A (0001) slab of Nb8Ta13CsSi14N42 in P-6, No. 174 (slab: large) was studied in RPBE, where its E_ads(O) from RPBE equals 1.49 eV.